Simulation summary

## CsPS2 (R-3m)
PBEsol results
conduction-band effective mass: 0.22 m0